Relaxed structures from a DFT study of these cases:
- B on Si's site with added H near the interface of nitrided SiO2 on 4H-SiC(11-20)
- B on Si's site near the interface of nitrided SiO2 on 4H-SiC(11-20)

They can include metastable forms and reference structures, such as a clean host or a free molecule. Learned potentials proposed many of the starting structures, and made any amorphous part.

A periodic cell (BC68H5N12O60Si106, charge -1, net moment 1 μB), relaxed in r2SCAN:
252
Lattice="10.6618 0 0 0 10.0772 0 0.2082 1.0451 27.3764" pbc="T T T"
Si 2.643 0.172 0.611
C 2.73 2.13 0.565
Si 0.954 2.88 0.646
Si 8.021 0.399 0.739
Si 9.959 5.386 0.694
Si 6.203 7.814 0.727
C 6.31 9.687 0.709
Si 6.273 2.852 0.79
Si 4.594 5.285 0.788
Si 0.94 7.841 0.786
N 7.86 2.15 0.909
N 0.884 4.644 0.854
N 6.219 4.606 0.9
N 4.628 7.038 0.912
N 10.013 7.136 0.903
N 1.012 9.605 0.855
C 0.046 2.126 2.133
C 8.94 4.668 2.125
C 3.626 9.659 2.131
Si 0.081 0.238 2.182
Si 5.382 0.263 2.211
C 5.353 2.145 2.247
Si 3.589 2.744 2.211
Si 8.918 2.778 2.186
C 3.589 4.64 2.224
Si 1.827 5.272 2.216
Si 7.171 5.282 2.208
C 1.88 7.152 2.226
C 7.21 7.17 2.162
Si 3.649 7.754 2.224
Si 8.985 7.798 2.193
C 8.969 9.698 2.16
Si 2.724 0.214 3.72
Si 8.078 0.247 3.743
C 2.697 2.116 3.729
Si 0.918 2.754 3.73
Si 9.828 5.276 3.735
Si 6.304 7.797 3.75
C 0.944 9.685 3.746
C 6.293 9.689 3.736
C 8.066 2.148 3.75
Si 6.277 2.765 3.769
C 0.942 4.644 3.752
C 6.293 4.659 3.765
Si 4.499 5.275 3.772
C 4.523 7.173 3.774
C 9.836 7.181 3.759
Si 0.966 7.794 3.766
Si 0.064 0.24 5.289
Si 5.397 0.238 5.282
C 0.053 2.131 5.277
C 5.385 2.132 5.288
Si 3.605 2.752 5.284
Si 8.944 2.761 5.29
C 3.61 4.64 5.293
C 8.944 4.648 5.278
Si 1.834 5.272 5.291
Si 7.172 5.283 5.304
C 1.845 7.168 5.298
C 7.179 7.175 5.29
Si 3.623 7.797 5.299
Si 8.952 7.799 5.299
C 3.619 9.684 5.269
C 8.951 9.687 5.281
C 2.717 2.13 6.82
C 8.05 2.135 6.827
Si 0.944 2.755 6.818
Si 6.269 2.762 6.829
C 0.947 4.643 6.827
C 6.279 4.648 6.833
Si 4.501 5.269 6.832
Si 9.832 5.28 6.825
C 4.507 7.169 6.837
C 9.84 7.171 6.831
Si 0.954 7.794 6.833
Si 6.285 7.797 6.834
C 0.951 9.682 6.833
C 6.281 9.685 6.819
Si 2.727 10.315 6.819
Si 8.058 10.315 6.822
C 5.382 2.134 8.358
C 10.716 2.13 8.357
Si 3.609 2.759 8.36
Si 8.941 2.758 8.369
C 3.609 4.645 8.365
C 8.944 4.643 8.36
Si 1.835 5.278 8.366
Si 7.172 5.278 8.366
C 1.839 7.17 8.365
C 7.173 7.17 8.376
Si 3.617 7.797 8.373
Si 8.947 7.794 8.364
C 3.613 9.685 8.36
C 8.948 9.683 8.36
Si 5.389 10.318 8.352
Si 10.722 10.315 8.373
C 2.713 2.133 9.91
C 8.043 2.129 9.905
Si 0.931 2.754 9.901
Si 6.269 2.759 9.89
C 0.943 4.64 9.9
C 6.278 4.651 9.907
Si 4.501 5.283 9.898
Si 9.826 5.263 9.899
C 4.514 7.175 9.905
C 9.831 7.162 9.906
Si 0.956 7.791 9.901
Si 6.29 7.795 9.924
C 0.949 9.68 9.926
C 6.282 9.681 9.879
Si 2.726 10.311 9.907
Si 8.056 10.313 9.895
C 5.385 2.13 11.42
C 10.705 2.124 11.441
Si 8.919 2.741 11.448
C 8.918 4.638 11.445
C 3.629 4.656 11.437
Si 1.846 5.264 11.421
Si 7.142 5.31 11.45
C 1.861 7.17 11.424
Si 8.931 7.796 11.431
C 8.946 9.683 11.436
Si 5.409 10.294 11.416
Si 3.601 2.763 11.451
C 7.128 7.213 11.518
Si 3.662 7.796 11.456
C 3.612 9.692 11.45
Si 10.718 10.304 11.469
B 6.275 7.831 12.841
Si 9.846 5.272 12.942
C 6.294 9.573 12.926
C 2.671 2.139 13.036
C 8.013 2.098 13.029
Si 0.898 2.72 13
Si 6.25 2.744 12.967
C 0.935 4.623 12.976
C 6.266 4.632 13.011
Si 4.509 5.314 12.98
C 4.683 7.208 12.991
C 9.885 7.159 12.96
Si 1.015 7.784 12.972
Si 2.713 10.33 12.995
Si 8.042 10.259 12.982
C 0.955 9.671 13.082
N 2.069 7.097 14.222
N 7.253 7.202 14.247
N 10.576 2.008 14.324
N 5.244 2.1 14.258
N 3.514 4.625 14.308
N 9.012 9.584 14.345
Si 5.362 10.394 14.324
Si 3.666 2.864 14.446
Si 7.23 5.338 14.415
Si 1.901 5.367 14.397
Si 3.66 7.814 14.426
Si 8.965 7.843 14.4
Si 8.981 2.746 14.515
C 8.986 4.662 14.532
C 3.656 9.673 14.467
Si 10.604 10.335 14.549
H 6.736 7.547 15.061
H 3.158 10.018 15.382
O 6.337 10.021 15.569
O 0.908 5.185 15.716
O 9.583 7.111 15.744
H 8.407 2.268 15.795
O 6.46 5.043 15.807
Si 9.965 5.501 15.894
O 4.267 7.343 15.883
O 3.158 2.529 15.987
O 0.435 9.905 16.082
O 4.149 4.701 17.129
Si 5.727 5.083 17.227
Si 6.38 10.019 17.151
Si 3.337 3.328 17.395
O 9.532 5.064 17.399
Si 4.624 7.62 17.429
O 7.754 9.333 17.594
O 6.414 1.433 17.72
O 5.122 9.142 17.659
Si 0.519 9.988 17.709
O 5.819 6.587 17.808
O 0.366 1.457 18.129
O 1.903 3.577 18.075
O 6.415 4.012 18.216
O 1.943 9.473 18.285
O 3.383 7.356 18.428
O 4.227 2.517 18.495
O 10.071 9.148 18.562
Si 5.837 2.576 18.679
Si 0.941 2.671 19.009
Si 9.868 5.034 18.975
Si 8.52 9.282 19.007
O 0.426 6.059 19.305
Si 2.729 8.522 19.336
O 10.323 3.555 19.442
O 7.883 8.028 19.801
O 8.613 5.498 19.901
O 8.267 10.594 19.936
O 3.94 9.299 20.067
O 6.318 2.335 20.187
O 1.805 2.166 20.276
O 1.777 7.915 20.5
Si 0.652 6.791 20.736
Si 8.427 6.867 20.771
Si 7.206 1.215 20.949
O 9.895 7.407 21.23
O 6.142 10.16 21.442
Si 4.559 9.781 21.474
Si 2.347 1.839 21.75
O 3.743 1.045 21.826
O 1.03 5.71 21.888
O 7.46 6.627 22.032
O 8.049 1.974 22.108
O 1.179 0.971 22.473
O 4.313 8.593 22.54
O 2.651 3.168 22.628
O 9.685 4.115 22.64
O 7.004 4.224 22.939
Si 8.327 3.28 23.038
Si 0.182 5.157 23.161
Si 6.842 5.801 23.3
O 5.305 6.311 23.555
Si 4.944 7.889 23.849
O 10.175 6.369 23.965
O 6.4 8.533 24.06
Si 1.026 10.845 24.073
Si 2.323 3.397 24.201
O 1.212 4.553 24.238
O 10.135 10.724 24.431
O 1.916 9.591 24.524
O 8.586 2.787 24.563
O 7.697 5.986 24.67
O 1.647 2.066 24.816
O 8.89 8.262 25.046
O 7.564 10.525 25.006
O 3.608 3.75 25.092
Si 9.105 6.663 25.124
O 4.008 8.227 25.134
Si 8.897 1.334 25.199
Si 7.435 8.938 25.208
Si 2.852 9.178 25.782
Si 4.051 3.995 26.632
O 9.553 6.126 26.578
O 6.909 8.401 26.628
O 3.398 10.497 26.612
O 9.172 1.316 26.78
O 5.605 3.476 26.828
H 0.424 3.617 26.782
O 4.122 5.625 26.844
O 1.887 8.371 26.796
H 5.976 11.08 27.197

A periodic cell (BC68H5N12O60Si106, charge -2), relaxed in r2SCAN:
252
Lattice="10.6618 0 0 0 10.0772 0 0.2082 1.0451 27.3764" pbc="T T T"
Si 2.645 0.171 0.617
C 2.729 2.132 0.561
Si 0.954 2.885 0.647
Si 8.025 0.402 0.743
Si 9.961 5.389 0.698
Si 6.206 7.82 0.736
C 6.316 9.692 0.707
Si 6.273 2.853 0.787
Si 4.598 5.288 0.792
Si 0.946 7.843 0.794
N 7.861 2.154 0.899
N 0.888 4.649 0.851
N 6.224 4.608 0.896
N 4.631 7.041 0.911
N 10.018 7.139 0.909
N 1.015 9.605 0.85
C 0.045 2.129 2.127
C 8.943 4.668 2.123
C 3.63 9.659 2.131
Si 0.088 0.241 2.184
Si 5.384 0.262 2.217
C 5.352 2.146 2.237
Si 3.59 2.75 2.215
Si 8.917 2.778 2.179
C 3.592 4.645 2.223
Si 1.829 5.274 2.217
Si 7.174 5.286 2.212
C 1.886 7.156 2.233
C 7.215 7.172 2.164
Si 3.658 7.756 2.23
Si 8.987 7.803 2.207
C 8.976 9.704 2.161
Si 2.731 0.22 3.72
Si 8.075 0.242 3.746
C 2.694 2.118 3.721
C 8.065 2.15 3.742
Si 0.922 2.752 3.724
C 0.943 4.644 3.75
Si 9.828 5.287 3.739
C 0.949 9.69 3.743
C 6.294 9.692 3.733
Si 6.27 2.77 3.767
C 6.293 4.662 3.76
Si 4.503 5.273 3.775
C 4.527 7.176 3.782
C 9.841 7.185 3.763
Si 0.966 7.797 3.776
Si 6.311 7.804 3.754
Si 0.06 0.238 5.293
Si 5.396 0.242 5.28
C 0.048 2.132 5.264
C 5.379 2.134 5.279
Si 3.603 2.752 5.273
Si 8.938 2.764 5.292
C 3.609 4.641 5.292
C 8.943 4.652 5.272
Si 1.834 5.277 5.299
Si 7.171 5.284 5.3
C 1.848 7.169 5.3
C 7.181 7.176 5.296
Si 3.623 7.8 5.316
Si 8.953 7.805 5.304
C 3.619 9.685 5.267
C 8.949 9.688 5.28
C 2.711 2.128 6.809
C 8.042 2.136 6.818
Si 0.934 2.758 6.815
Si 6.268 2.76 6.817
C 0.943 4.643 6.821
C 6.278 4.648 6.826
Si 4.499 5.279 6.834
Si 9.832 5.278 6.823
C 4.514 7.17 6.842
C 9.839 7.174 6.839
Si 0.957 7.799 6.834
Si 6.288 7.799 6.84
C 0.945 9.685 6.828
C 6.28 9.686 6.815
Si 2.722 10.304 6.819
Si 8.059 10.318 6.821
C 5.374 2.132 8.338
C 10.708 2.132 8.35
Si 3.6 2.758 8.359
Si 8.934 2.758 8.357
C 3.604 4.644 8.358
C 8.938 4.646 8.356
Si 1.831 5.276 8.359
Si 7.167 5.29 8.367
C 1.838 7.168 8.366
C 7.173 7.175 8.375
Si 3.613 7.801 8.37
Si 8.94 7.803 8.38
C 3.606 9.684 8.359
C 8.943 9.688 8.359
Si 5.379 10.317 8.352
Si 10.714 10.319 8.368
C 2.701 2.126 9.899
C 8.035 2.131 9.897
Si 0.93 2.749 9.89
Si 6.254 2.769 9.873
C 0.935 4.638 9.893
C 6.268 4.644 9.884
Si 4.497 5.275 9.89
Si 9.819 5.28 9.898
C 4.517 7.171 9.903
C 9.839 7.168 9.907
Si 0.962 7.79 9.904
Si 6.294 7.798 9.925
C 0.945 9.679 9.922
C 6.27 9.689 9.884
Si 2.725 10.306 9.905
Si 8.047 10.303 9.897
C 10.703 2.121 11.429
C 5.362 2.174 11.399
Si 8.92 2.749 11.447
Si 3.584 2.774 11.429
C 8.926 4.632 11.438
C 3.607 4.654 11.424
Si 1.831 5.273 11.421
Si 7.154 5.262 11.415
C 1.873 7.173 11.419
Si 8.932 7.792 11.429
C 8.931 9.685 11.441
Si 5.369 10.375 11.372
C 7.137 7.157 11.486
Si 3.677 7.788 11.461
C 3.612 9.689 11.456
Si 10.709 10.302 11.468
Si 9.843 5.274 12.941
B 6.373 7.272 12.892
C 6.27 9.94 12.932
C 2.663 2.142 13.03
C 8.024 2.143 13.022
Si 0.884 2.716 12.997
Si 6.243 2.761 12.955
C 0.93 4.623 12.973
C 6.259 4.617 12.994
Si 4.487 5.274 12.975
C 4.715 7.137 12.986
C 9.901 7.161 12.956
Si 1.02 7.79 12.963
Si 2.71 10.326 12.997
Si 8.077 10.331 12.985
H 6.13 8.853 13.068
C 0.949 9.672 13.076
N 7.26 7.061 14.13
N 2.092 7.118 14.206
N 10.574 1.988 14.323
N 5.216 2.213 14.287
N 3.487 4.636 14.312
N 8.972 9.562 14.33
Si 7.223 5.335 14.43
Si 1.888 5.396 14.387
Si 3.7 7.808 14.413
Si 8.855 7.791 14.363
Si 5.333 10.549 14.38
Si 8.994 2.761 14.508
Si 3.624 2.897 14.451
C 8.991 4.651 14.531
C 3.684 9.686 14.466
Si 10.571 10.307 14.535
H 3.155 9.98 15.382
O 6.33 10.141 15.586
O 0.895 5.232 15.709
O 9.514 7.104 15.728
H 8.41 2.265 15.778
O 6.469 4.904 15.809
Si 9.941 5.516 15.878
O 4.23 7.327 15.889
O 3.116 2.53 15.991
O 0.407 9.884 16.08
O 4.151 4.685 17.137
Si 5.74 5.042 17.214
Si 6.398 10.019 17.156
Si 3.325 3.324 17.395
O 9.534 5.061 17.393
Si 4.657 7.591 17.408
O 5.159 9.109 17.649
O 7.784 9.347 17.584
Si 0.524 9.97 17.697
O 6.414 1.402 17.803
O 5.847 6.552 17.775
O 0.393 1.442 18.128
O 1.898 3.587 18.089
O 6.395 3.997 18.26
O 1.95 9.438 18.261
O 3.433 7.337 18.444
O 4.206 2.498 18.498
O 10.085 9.152 18.589
Si 5.813 2.565 18.713
Si 0.939 2.666 19.006
Si 9.868 5.025 18.962
Si 8.527 9.29 19.006
O 0.432 6.042 19.303
Si 2.748 8.505 19.318
O 10.313 3.542 19.437
O 7.887 8.034 19.8
O 8.619 5.498 19.898
O 8.26 10.596 19.946
O 3.938 9.31 20.061
O 6.281 2.333 20.232
O 1.798 2.166 20.284
O 1.794 7.899 20.486
Si 0.661 6.784 20.725
Si 8.435 6.868 20.761
Si 7.196 1.212 20.958
O 9.905 7.405 21.222
Si 4.556 9.778 21.471
O 6.141 10.148 21.456
O 3.741 1.041 21.833
Si 2.345 1.837 21.751
O 1.034 5.71 21.888
O 7.471 6.629 22.029
O 8.047 1.971 22.115
O 1.179 0.969 22.477
O 4.307 8.587 22.535
O 2.652 3.166 22.63
O 9.685 4.117 22.639
O 7.007 4.227 22.937
Si 8.327 3.28 23.038
Si 0.182 5.16 23.158
Si 6.849 5.806 23.294
O 5.311 6.314 23.549
Si 4.943 7.89 23.847
O 10.177 6.372 23.963
O 6.396 8.537 24.062
Si 1.026 10.844 24.078
Si 2.323 3.398 24.202
O 1.209 4.552 24.235
O 10.135 10.728 24.43
O 1.915 9.59 24.529
O 8.588 2.79 24.564
O 7.701 5.989 24.666
O 1.647 2.066 24.818
O 8.887 8.267 25.038
O 7.563 10.53 25
O 3.607 3.756 25.09
Si 9.108 6.669 25.124
O 4.004 8.225 25.13
Si 8.897 1.337 25.201
Si 7.432 8.942 25.211
Si 2.853 9.178 25.788
Si 4.05 3.996 26.634
O 9.557 6.136 26.576
O 6.913 8.408 26.63
O 3.401 10.5 26.608
O 9.174 1.315 26.779
O 5.605 3.479 26.821
H 0.429 3.625 26.778
O 4.126 5.626 26.845
O 1.89 8.37 26.8
H 5.982 11.086 27.196

A periodic cell (BC68H5N12O60Si106, charge -1, net moment 1 μB), relaxed in r2SCAN:
252
Lattice="10.6618 0 0 0 10.0772 0 0.2082 1.0451 27.3764" pbc="T T T"
Si 2.633 0.171 0.601
C 2.721 2.131 0.56
Si 0.945 2.881 0.637
Si 8.015 0.401 0.729
Si 9.949 5.387 0.681
Si 6.196 7.816 0.714
C 6.302 9.689 0.701
Si 6.264 2.852 0.783
N 0.874 4.644 0.849
Si 4.585 5.286 0.778
Si 0.935 7.842 0.772
N 1.003 9.605 0.848
N 7.85 2.151 0.905
N 6.21 4.605 0.894
N 4.621 7.038 0.903
N 10.008 7.137 0.896
C 0.038 2.127 2.13
C 8.932 4.667 2.12
C 3.617 9.658 2.126
Si 0.074 0.237 2.173
Si 5.374 0.262 2.203
C 5.345 2.145 2.243
Si 3.58 2.744 2.204
Si 8.908 2.776 2.177
C 3.58 4.641 2.217
Si 1.816 5.272 2.205
Si 7.161 5.283 2.199
C 1.872 7.153 2.217
C 7.203 7.17 2.151
Si 3.644 7.752 2.21
Si 8.978 7.798 2.183
C 8.96 9.7 2.155
Si 2.717 0.217 3.715
Si 8.067 0.246 3.738
C 2.691 2.116 3.724
C 8.061 2.149 3.747
Si 0.915 2.75 3.725
C 0.932 4.643 3.746
Si 9.819 5.281 3.729
C 9.828 7.182 3.748
Si 6.296 7.797 3.739
C 0.936 9.685 3.738
C 6.284 9.689 3.727
Si 6.268 2.765 3.766
C 6.283 4.659 3.757
Si 4.492 5.273 3.765
C 4.515 7.174 3.764
Si 0.955 7.792 3.758
Si 0.058 0.236 5.287
Si 5.393 0.236 5.278
C 0.047 2.131 5.273
C 5.379 2.132 5.286
Si 3.597 2.748 5.279
Si 8.935 2.759 5.292
C 3.602 4.638 5.288
C 8.936 4.649 5.271
Si 1.824 5.27 5.289
Si 7.161 5.281 5.295
C 1.839 7.168 5.286
C 7.172 7.175 5.277
Si 3.619 7.794 5.296
Si 8.947 7.797 5.291
C 3.612 9.683 5.263
C 8.943 9.686 5.275
C 2.714 2.129 6.818
C 8.046 2.134 6.824
Si 0.938 2.753 6.822
Si 6.267 2.758 6.829
C 0.939 4.642 6.821
C 6.272 4.647 6.825
Si 4.494 5.274 6.831
Si 9.827 5.277 6.822
C 4.501 7.17 6.827
C 9.834 7.171 6.82
Si 0.948 7.793 6.828
Si 6.279 7.795 6.828
C 0.945 9.682 6.824
C 6.275 9.684 6.811
Si 2.721 10.312 6.821
Si 8.053 10.315 6.823
C 5.378 2.133 8.351
C 10.712 2.128 8.356
Si 3.603 2.755 8.37
Si 8.934 2.754 8.371
C 3.603 4.643 8.359
C 8.937 4.641 8.354
Si 1.828 5.274 8.365
Si 7.161 5.279 8.369
C 1.836 7.169 8.353
C 7.17 7.17 8.356
Si 3.614 7.794 8.374
Si 8.944 7.791 8.365
C 3.608 9.684 8.357
C 8.944 9.681 8.354
Si 5.387 10.315 8.358
Si 10.719 10.311 8.377
C 2.71 2.129 9.91
C 8.041 2.129 9.902
Si 0.931 2.749 9.907
Si 6.264 2.757 9.896
C 0.936 4.638 9.894
C 6.272 4.648 9.897
Si 4.5 5.279 9.9
Si 9.819 5.271 9.904
C 4.511 7.173 9.896
C 9.832 7.165 9.893
Si 0.955 7.787 9.902
Si 6.29 7.793 9.921
C 0.947 9.678 9.921
C 6.278 9.681 9.874
Si 2.726 10.307 9.917
Si 8.053 10.309 9.902
C 5.382 2.125 11.414
C 10.699 2.123 11.437
C 8.915 4.637 11.439
C 3.622 4.651 11.431
Si 1.839 5.264 11.429
C 1.867 7.169 11.411
Si 8.93 7.79 11.435
C 8.942 9.683 11.432
Si 5.414 10.284 11.435
Si 8.911 2.74 11.462
Si 3.599 2.756 11.457
Si 7.138 5.314 11.451
C 7.131 7.21 11.482
Si 3.672 7.787 11.472
C 3.613 9.687 11.453
Si 10.713 10.3 11.478
Si 9.842 5.282 12.948
C 9.899 7.166 12.946
B 6.328 7.779 12.914
C 6.297 9.575 12.938
C 2.662 2.133 13.033
C 8.007 2.103 13.027
Si 0.888 2.715 13.009
Si 6.247 2.759 12.966
C 0.931 4.618 12.97
C 6.26 4.636 12.999
Si 4.507 5.315 12.988
C 4.683 7.198 12.993
Si 1.009 7.781 12.968
Si 2.715 10.323 13.009
Si 8.034 10.26 12.994
C 0.954 9.67 13.078
N 7.272 7.16 14.117
N 5.221 2.12 14.227
N 2.067 7.096 14.203
N 10.563 1.999 14.319
N 3.501 4.62 14.299
N 8.999 9.572 14.33
Si 5.372 10.413 14.333
Si 3.654 2.864 14.45
Si 1.894 5.373 14.396
Si 7.213 5.421 14.407
Si 3.667 7.8 14.438
Si 8.878 7.814 14.382
Si 8.972 2.761 14.518
C 8.975 4.668 14.522
C 3.67 9.666 14.478
Si 10.58 10.319 14.551
H 3.167 10.008 15.392
O 6.367 10.218 15.584
O 0.899 5.19 15.706
O 9.564 7.108 15.717
H 8.399 2.274 15.793
O 6.461 5.004 15.789
Si 9.949 5.51 15.879
O 4.178 7.291 15.905
H 6.745 7.805 15.897
O 3.148 2.508 15.984
O 0.42 9.898 16.082
O 4.158 4.665 17.106
Si 6.414 10 17.146
Si 5.738 5.047 17.21
Si 3.339 3.309 17.394
O 9.535 5.068 17.39
Si 4.655 7.587 17.412
O 5.154 9.111 17.623
O 7.818 9.377 17.592
Si 0.525 9.987 17.707
O 6.41 1.368 17.836
O 5.8 6.524 17.848
O 0.364 1.46 18.118
O 1.903 3.575 18.066
O 6.421 3.971 18.201
O 1.96 9.48 18.266
O 3.415 7.359 18.438
O 4.216 2.505 18.511
O 10.101 9.156 18.603
Si 5.828 2.559 18.709
Si 0.934 2.675 18.995
Si 9.869 5.042 18.963
Si 8.542 9.31 19.018
O 0.431 6.063 19.3
Si 2.749 8.529 19.316
O 10.322 3.563 19.438
O 7.888 8.054 19.803
O 8.617 5.512 19.893
O 8.283 10.611 19.965
O 3.947 9.327 20.054
O 6.309 2.367 20.232
O 1.795 2.166 20.268
O 1.789 7.928 20.485
Si 0.663 6.807 20.721
Si 8.434 6.883 20.756
Si 7.206 1.232 20.959
O 9.903 7.414 21.227
Si 4.561 9.797 21.462
O 6.143 10.175 21.454
Si 2.34 1.843 21.735
O 3.735 1.051 21.835
O 1.04 5.73 21.885
O 7.47 6.639 22.026
O 8.054 1.978 22.13
O 1.169 0.98 22.467
O 4.309 8.605 22.529
O 2.638 3.175 22.617
O 9.688 4.131 22.647
O 7.007 4.235 22.944
Si 8.331 3.293 23.04
Si 0.188 5.177 23.151
Si 6.846 5.814 23.285
O 5.308 6.324 23.548
Si 4.943 7.901 23.831
O 10.185 6.385 23.967
O 6.397 8.548 24.053
Si 1.019 10.854 24.063
Si 2.313 3.404 24.185
O 1.213 4.569 24.236
O 10.131 10.728 24.433
O 1.908 9.601 24.521
O 8.591 2.803 24.572
O 7.694 6.004 24.663
O 1.637 2.075 24.812
O 7.558 10.538 25.016
O 3.602 3.747 25.083
Si 9.103 6.675 25.112
O 4.007 8.234 25.125
O 8.89 8.276 25.051
Si 8.895 1.346 25.194
Si 7.432 8.947 25.198
Si 2.849 9.181 25.766
Si 4.041 3.993 26.617
O 9.541 6.131 26.573
O 6.904 8.405 26.619
O 3.393 10.498 26.61
O 9.172 1.321 26.779
O 5.594 3.475 26.826
H 0.411 3.618 26.777
O 4.111 5.622 26.841
O 1.887 8.373 26.788
H 5.97 11.081 27.188
